DFT results

With r²SCAN+rVV10, we obtain for initially bare Si0.5Ge0.5(100), with buckled dimers (p(2×2)), after adsorbing 13.1 F per nm² (A = 1.23 nm² per surface cell) (remark: a rebuilt layer, which a real surface needn't reach; one random arrangement of the alloy) a Bader charge state (average net charge) of newly added F attached to 1 Si of -0.86 e and a mean F-Si bond length for added F bonded to 1 Si of 1.583 Å.
With r²SCAN+rVV10, we obtain for initially bare bixbyite Y2O3(111), after adsorbing 9.3 HF per nm² (1.94 nm² cell) (remark: a rebuilt layer, which a real surface needn't reach) a Bader charge state (average net charge) of newly added F attached to 3 Y of -0.84 e and a mean F-Y bond length for added F bonded to 3 Y of 2.370 Å.
Calculations on a single layer of MoS2 in which 8.6 S per nm² have been exchanged for Cl (A = 1.40 nm² per surface cell) with r²SCAN+rVV10 (remark: a rebuilt layer, which a real surface needn't reach) yield a Bader charge state (average net charge) of newly added Cl attached to 3 Mo of -0.59 e and a mean Cl-Mo bond length for added Cl bonded to 3 Mo of 2.523 Å.
With r²SCAN+rVV10, we obtain for initially bare amorphous InGaZnO4, after adsorbing 0.9 HBr per nm² (1.16 nm² cell) (remark: one patch of a glass that a learned potential made) a Bader charge state (average net charge) of newly added Br attached to 2 Zn of -0.56 e and a mean Br-Zn bond length for added Br bonded to 2 Zn of 2.482 Å.